Within rev-vdW-DF2, an atomically thin sheet of NbMoS4 in Cm (number of layers: 2) is found to have a cleavage energy of 0.47 J/m2.